Computed values

compound & symmetry & theory & remark & mixing enthalpy with respect to Cm Ge$_2$Si$_3$ and Cm C$_2$Si$_3$ [meV atom⁻¹] \\
\hline
GeC$_3$Si$_6$ & Cm, monoclinic & PBE & doubtful: the cell and its end members may not have kept one structure & -89.66 \\